When Pb3ZnAg2Ca3 (P-6m2, hexagonal) is calculated with PBEsol, the average volume per atom is 24.8 Å³ per atom.
When PbSnS2 (P21) is calculated with r2SCAN+rVV10, the magnetic moment is 0.00 μ_B/atom.
When TaSeS (P3m1, trigonal) is calculated with r2SCAN, the solar absorptivity of a planar surface is 54 %, the −Re(ε)/Im(ε) at a wavelength of 633 nm is 0.33, the reflectivity at 633 nm is 50 % and the T_vis (daylight, 10 nm thick film) is 66 %.
When NaCdN3O6 (R3, rhombohedral) is calculated with at 0 K, r2SCAN, the max. clamped EO coefficient r_ij is 4.34 pm/V, the largest product of refractive index cubed and clamped Pockels coefficient is 18.5 pm/V and the clamped n³r/ε in the optimal direction (ε parallel to the applied field) is 2.60 pm/V.
When Mo2BaN4 (P6_322, hexagonal) (wavelength: 555, thickness: 200) is calculated with PBEsol, the b* value is -7, the C*_ab is 23, the solar absorptivity of a planar surface is 55 %, the T_vis (daylight, 200 nm thick film) is 4 %, the bandwidth of hyperbolic dispersion is 0.02 eV and the polarization-dependent reflectance difference (555 nm) is 6 points.
When HfH (R3m, rhombohedral) is calculated with r2SCAN, the calculated bandgap energy is 0.00 eV.
We ran PBEsol, for the best-conducting or the mean polarisation on Mg3BaTe (P-6m2, hexagonal) (wavelength: 532, thickness: 10) and found that its lowest plasmon energy for the most conductive or the average polarisation is 10.19 eV.
When SnHg3F6 (P-1, triclinic) is calculated with r2SCAN+rVV10, the calculated E_P at the smallest direct gap is 2.84 eV.
We ran r2SCAN on ordered Cd0.5Zn0.5S (I-42d, tetragonal) and found that its E_f is -0.89 eV atom⁻¹.
We ran r2SCAN on cubic perovskite NiCaH3 and found that its D_calc is 3.94 g/cm^3, its formation energy with respect to competing phases is -22 meV atom⁻¹, its cohesive energy per atom is 3.27 eV atom⁻¹ and its total DOS at the Fermi energy is 0.16 per eV per atom.
We ran r2SCAN on NaOsO2Cl2 (Amm2) and found that its D_calc is 4.83 g/cm^3, its formation energy with respect to competing phases is 41 meV atom⁻¹, its cohesive energy per atom is 4.21 eV atom⁻¹ and its total DOS at the Fermi energy is 0.23 per eV per atom.
When ReMnTl2Cl6 (I4/m, tetragonal) is calculated with r2SCAN+rVV10, the D_calc is 6.16 g/cm^3, the cohesive energy per atom is 3.36 eV atom⁻¹ and the total DOS at the Fermi energy is 0.341 per eV per atom.